Simulation summary

Within HSE06, Al-vacancy-assisted migration of Al-site Be in α-aluminum(III) oxide (path: the lowest for long-range travel within one plane, charge -4) (remark: the pair may not be bound; not checked against measurements) is found to have a migration barrier of 2.08 eV.